compound & space group & theory & remark & energy relative to the ordered I-4 structure [meV atom⁻¹] \\
\hline
BeZnGe2N4 & I-42m, No. 121 & PBEsol & doubtful: it relaxed to a cell whose proportions differ from the given one's by over 8% & -4.404 \\